Computed values

| compound | space group | system | functional | remark | substitutional energy [eV] |
|---|---|---|---|---|---|
| Ti5Si | Cmmm | Mn substituting for Ti (site 1 of 3), 1 in 30 | r²SCAN | - | 0.97 |
| TaSi2 | P3112 | Ru substituting for Ta, 1 in 9 | HSE06 | - | 0.62 |
| AgCu2GaS4 | I-42m | S-site P, 1 of 16 replaced | GGA-PBEsol | - | 1.11 |
| HP3-silicon(IV) sulfide | - | Si-site Sn, 1 of 16 replaced | HSE06 | - | 1.03 |
| GeSi3C3Sn | Amm2 | C-site As (4-fold site), 1 of 12 replaced | HSE06 | - | 1.37 |
| cobaltic chloride (CoCl3) | C2/m | Co-site Sn, 1 of 8 replaced | MACE-MPA-0 (machine-learned potential) | doubtful: it includes the strain energy of another functional's geometry | -0.71 |
| HfZrAsP | P63mc | P-site Cl, 1 of 8 replaced | r2SCAN+SOC | doubtful: it includes the strain energy of another functional's geometry | 2.15 |
| zinc carbodiimide (ZnCN2) | I-42d | Zn-site Hg, 1 of 12 replaced | r²SCAN | - | 2.55 |
| Ga7BAs4Sb4 | Amm2 | As-site Se (site 1 of 3), 1 of 8 replaced | HSE06 | doubtful: it includes the strain energy of another functional's geometry | 0.61 |
| Ti3CuAl2 | P2/m | Cu-site Ni, 1 of 4 replaced | r²SCAN | - | -0.32 |
| TiTa5C3 | R3 | Ta-site Mo (site 2 of 3), 1 of 20 replaced | GGA-PBEsol | - | 0.56 |
| Ga2AlAs3 | C2 | As-site Si (site 2 of 3), 1 of 24 replaced | PET-OMat-S (machine-learned potential) | - | 1.18 |